crystal  symmetry  system  theory  remark  result
L12 ScPt3  Pm-3m  -  DFT (r2SCAN)  -  electronic DOS in a window of about ±0.4 eV centered on the Fermi energy 0.590 states/eV per atom
CGe5Si5Sn  Pm  -2% [100] uniaxial strain  DFT (PBEsol)  -  electronic DOS in a window of about ±0.4 eV centered on the Fermi energy 0.126 states/eV per atom; energy relative to the unstrained structure 3.186 meV atom⁻¹; σ_uniaxial (tensile > 0) -2.440 GPa
Mo5N8W3  Pm  -  r2SCAN+SOC  -  electronic DOS in a window of about ±0.4 eV centered on the Fermi energy 0.355 states/eV per atom
O8Ti2VW  Pmmm  -  DFT (PBEsol)  doubtful: the average over energy may be far from the value at the Fermi level itself, and can even change the other way  electronic DOS in a window of about ±0.4 eV centered on the Fermi energy 0.478 states/eV per atom; near-E_F spin polarization 34.65 %
CoNi4Si10  Immm  (100) biaxial strain, ε_∥ = -3%, ε_⊥ = 0  DFT (r2SCAN)  -  electronic DOS in a window of about ±0.4 eV centered on the Fermi energy 0.151 states/eV per atom; energy relative to the unstrained structure 32.38 meV atom⁻¹; average in-plane stress (tensile positive) -14.68 GPa
Al5W  P6322  -  PW91  -  electronic DOS in a window of about ±0.4 eV centered on the Fermi energy 0.175 states/eV per atom
HfSi8Ti3W3Zr  Pmm2  -  DFT (PBE)  -  electronic DOS in a window of about ±0.4 eV centered on the Fermi energy 0.547 states/eV per atom
Mo6NiSe8  R-3  -  optB88-vdW  -  electronic DOS in a window of about ±0.4 eV centered on the Fermi energy 0.721 states/eV per atom; highest spin magnetic moment among all atomic sites 0.008 μ_B
Al8LuMn4  I4/mmm  under 8 GPa pressure  DFT (PBEsol)  -  electronic DOS in a window of about ±0.4 eV centered on the Fermi energy 0.598 states/eV per atom
LuSbBi  C2  -  DFT (PBEsol)  -  electronic DOS in a window of about ±0.4 eV centered on the Fermi energy 0.381 states/eV per atom
LaVO3  Pnma  no spin  DFT (PBE)  -  electronic DOS in a window of about ±0.4 eV centered on the Fermi energy 0.683 states/eV per atom
CNNb2  P-3m1  25% unlike-species pairs, P-3m1 ordering  PW91  -  electronic DOS in a window of about ±0.4 eV centered on the Fermi energy 0.399 states/eV per atom
Al2B4N5P  P3m1  -  optB88-vdW  doubtful: the k-mesh, or the interpolation on it, may be too coarse  electronic DOS in a window of about ±0.4 eV centered on the Fermi energy 0.165 states/eV per atom
Se4SnW  Pmn21  -  rev-vdW-DF2  -  electronic DOS in a window of about ±0.4 eV centered on the Fermi energy 0.413 states/eV per atom
CGe2Si2Sn  P3m1  under 10 GPa pressure  DFT (r2SCAN)  -  electronic DOS in a window of about ±0.4 eV centered on the Fermi energy 0.118 states/eV per atom
Co6Ge5SiZr  P6mm  -  WC  -  electronic DOS in a window of about ±0.4 eV centered on the Fermi energy 0.693 states/eV per atom
Sn7Si5  Cm  -  r2SCAN+rVV10  -  electronic DOS in a window of about ±0.4 eV centered on the Fermi energy 0.062 states/eV per atom
CdHgTe2  P4/mmm  -  DFT (PBEsol)  -  electronic DOS in a window of about ±0.4 eV centered on the Fermi energy 0.422 states/eV per atom
Cu12SbSn3  Pmm2  under biaxial strain of -0.75% in the (001) plane  DFT (r2SCAN)  -  electronic DOS in a window of about ±0.4 eV centered on the Fermi energy 0.231 states/eV per atom; average in-plane stress (tensile positive) -1.236 GPa
Al2Li3O6Ti  C2/m  -  LDA+U  doubtful  electronic DOS in a window of about ±0.4 eV centered on the Fermi energy 0.296 states/eV per atom; near-E_F spin polarization 93.94 %
yavapaiite-type BaMoO8P2  -  +2% [001] uniaxial strain  revTPSS  doubtful  electronic DOS in a window of about ±0.4 eV centered on the Fermi energy 0.228 states/eV per atom; near-E_F spin polarization 99.97 %
Mn5Pd  P-3m1  with the lattice vectors of Co5Pd  DFT (r2SCAN)  doubtful  electronic DOS in a window of about ±0.4 eV centered on the Fermi energy 1.294 states/eV per atom
Nb2WMoS8  Pmm2  -  r2SCAN+D3(BJ)  -  electronic DOS in a window of about ±0.4 eV centered on the Fermi energy 0.398 states/eV per atom
Co2Fe3Ni  P2/m  under biaxial strain of +2% in the (100) plane  DFT (PBE)  -  electronic DOS in a window of about ±0.4 eV centered on the Fermi energy 0.887 states/eV per atom; near-E_F spin polarization -64.51 %; highest spin magnetic moment among all atomic sites 2.799 μ_B; average in-plane stress (tensile positive) 5.843 GPa
Cu5W  P6322  +3.6% [1-100]/[11-20] shear strain  DFT (PBEsol)  -  electronic DOS in a window of about ±0.4 eV centered on the Fermi energy 0.657 states/eV per atom; energy relative to the unstrained structure 2.980 meV atom⁻¹; shear stress 2.222 GPa
Fe7Sn4  P-6m2  -  DFT (PBE)  -  electronic DOS in a window of about ±0.4 eV centered on the Fermi energy 0.880 states/eV per atom; near-E_F spin polarization -48.71 %; highest spin magnetic moment among all atomic sites 2.517 μ_B
Al4CoNi  P4/nmm  -  WC  -  electronic DOS in a window of about ±0.4 eV centered on the Fermi energy 0.558 states/eV per atom
Si8Ti5Zr3  Pmm2  -  DFT (PBE)  -  electronic DOS in a window of about ±0.4 eV centered on the Fermi energy 0.590 states/eV per atom
NbO8Ru3  Cmmm  under 6 GPa pressure  DFT (PBE)  -  electronic DOS in a window of about ±0.4 eV centered on the Fermi energy 0.516 states/eV per atom
Bi2In3Sb  Pmm2  under biaxial strain of +2% in the (001) plane  LAK  doubtful  electronic DOS in a window of about ±0.4 eV centered on the Fermi energy 0.272 states/eV per atom
Ta3Se8  R-3  on the lattice of Ir3Se8  DFT (PBEsol)  -  electronic DOS in a window of about ±0.4 eV centered on the Fermi energy 0.580 states/eV per atom
TaNb2N3  C2/m  -  DFT (PBE)  -  electronic DOS in a window of about ±0.4 eV centered on the Fermi energy 0.413 states/eV per atom